crystal & symmetry & system & method & remark & result \\
\hline
ordered Hf$_{0.75}$Zr$_{0.25}$Se$_{2}$ & C2/m & biaxially strained by -2.4% in the (100) plane & PET-OMat-S+D3(BJ) (machine-learned potential) & - & E$_{strain}$ 12.07 meV atom⁻¹; average in-plane stress (tensile positive) -3.318 GPa \\
Ge4Si3 & R3m & -3.6% biaxial strain in the (0001) plane & PBE & - & E$_{strain}$ 34.83 meV atom⁻¹; average in-plane stress (tensile positive) -7.382 GPa \\
TiTa$_{6}$ & R$\bar{3}$ & +2.25% biaxial strain parallel to (0001), zero out-of-plane strain & PBEsol & doubtful & E$_{strain}$ 21.43 meV atom⁻¹ \\
ordered Sn$_{0.5}$Ge$_{0.25}$Si$_{0.25}$O$_{2}$ & P2/m & biaxially strained by +3% in the (001) plane & revPBE+D3(BJ) & - & E$_{strain}$ 16.87 meV atom⁻¹; average in-plane stress (tensile positive) 8.607 GPa \\
MnFe2 & Fmmm & -3% biaxial strain in the (001) plane & PBEsol & doubtful & E$_{strain}$ 32.35 meV atom⁻¹ \\
wurtzite SiGe & P63mc & +2.4% uniaxial strain along [11-20] & PET-OMAD-S (machine-learned potential) & - & E$_{strain}$ 4.184 meV atom⁻¹; uniaxial stress σ (positive in tension) 2.650 GPa \\
alpha-quartz silica & P3$_{2}$21 & uniaxial strain ∥ [0001]: -1% & PBEsol & - & E$_{strain}$ 0.503 meV atom⁻¹; uniaxial stress σ (positive in tension) -0.912 GPa \\
ordered CeTe$_{0.5}$S$_{0.5}$ & P4/mmm & biaxially strained by +1% in the (100) plane & PET-OMat-S (machine-learned potential) & - & E$_{strain}$ 1.626 meV atom⁻¹; average in-plane stress (tensile positive) 0.892 GPa \\
GdOBr (gadolinium oxybromide) & P4/nmm & biaxially strained by -3% in the (001) plane & SevenNet-l3i5+D3(BJ) (machine-learned potential) & - & E$_{strain}$ 13.52 meV atom⁻¹; average in-plane stress (tensile positive) -3.770 GPa \\
cubic lanthanum aluminate & Pm$\bar{3}$m & biaxially strained by +0.8% in the (001) plane & PBE & - & E$_{strain}$ 1.640 meV atom⁻¹; average in-plane stress (tensile positive) 2.915 GPa \\
ordered Cd$_{0.5}$Zn$_{0.5}$S$_{0.5}$Se$_{0.5}$ & Pmm2 & uniaxial strain ∥ [001]: +0.8% & Stillinger-Weber (force field) & - & E$_{strain}$ 0.350 meV atom⁻¹; uniaxial stress σ (positive in tension) 0.597 GPa \\
Sr$_{2}$BN$_{2}$Br & R$\bar{3}$m & -3% biaxial strain parallel to (0001), zero out-of-plane strain & PBEsol & - & E$_{strain}$ 15.93 meV atom⁻¹; average in-plane stress (tensile positive) -4.160 GPa \\
ordered In$_{0.125}$Ga$_{0.875}$Se$_{0.5}$S$_{0.5}$ & Cm & uniaxial strain ∥ [010]: -2% & PBE+D3(BJ) & - & E$_{strain}$ 2.826 meV atom⁻¹; uniaxial stress σ (positive in tension) -1.867 GPa \\
ordered In$_{0.75}$Ga$_{0.25}$Te$_{0.5}$Se$_{0.5}$ & P3m1 & +2.4% biaxial strain parallel to (0001), zero out-of-plane strain & PET-OMAD-S+D3(BJ) (machine-learned potential) & - & E$_{strain}$ 8.542 meV atom⁻¹; average in-plane stress (tensile positive) 1.837 GPa \\
ordered Ba$_{0.5}$Sr$_{0.5}$ZrO$_{3}$ & Amm2 & +3% biaxial strain parallel to (100), zero out-of-plane strain & MACE-MPA-0 (machine-learned potential) & - & E$_{strain}$ 25.22 meV atom⁻¹; average in-plane stress (tensile positive) 7.807 GPa \\
ordered Mg$_{0.25}$Zn$_{0.75}$O & P$\bar{4}$3m & uniaxial strain ∥ [001]: +3% & rigid-ion Morse (force field) & - & E$_{strain}$ 1.541 meV atom⁻¹; uniaxial stress σ (positive in tension) 1.514 GPa \\
TiO2 & P6222 & +2% biaxial strain in the (10-10) plane, other dimensions held & GFN1-xTB (tight binding) & - & E$_{strain}$ 5.646 meV atom⁻¹; average in-plane stress (tensile positive) 2.571 GPa \\
ordered Ge$_{0.25}$Si$_{0.75}$O$_{2}$ & P3 & +2% biaxial strain parallel to (10$\bar{1}$0), zero out-of-plane strain & PBE & doubtful & E$_{strain}$ 6.515 meV atom⁻¹ \\
InS & I4/mcm & +2.25% uniaxial strain along [110] & PET-OMat-S (machine-learned potential) & - & E$_{strain}$ 1.025 meV atom⁻¹; uniaxial stress σ (positive in tension) 0.546 GPa \\
Mg3PAs & Pmm2 & -3% biaxial strain in the (010) plane & LDA & - & E$_{strain}$ 14.39 meV atom⁻¹; average in-plane stress (tensile positive) -3.537 GPa \\
Zr$_{3}$GeO$_{8}$ & Immm & uniaxial strain ∥ [010]: -1% & PET-MAD-S 1.6 (machine-learned potential) & - & E$_{strain}$ 1.563 meV atom⁻¹; uniaxial stress σ (positive in tension) -4.176 GPa \\
ordered InTe$_{0.5}$S$_{0.5}$ & Ima2 & biaxially strained by -2.4% in the (001) plane & PBEsol & - & E$_{strain}$ 6.280 meV atom⁻¹; average in-plane stress (tensile positive) -1.539 GPa \\
ordered InP$_{0.25}$As$_{0.75}$ & P$\bar{4}$3m & uniaxial strain ∥ [111]: -0.8% & GFN1-xTB (tight binding) & - & E$_{strain}$ 0.261 meV atom⁻¹; uniaxial stress σ (positive in tension) -0.397 GPa \\
Fe$_{3}$Co$_{2}$Ni$_{7}$ & Amm2 & +2% [001] uniaxial strain, lateral dimensions fixed & MEAM (force field) & - & E$_{strain}$ 4.252 meV atom⁻¹; uniaxial stress σ (positive in tension) 5.870 GPa \\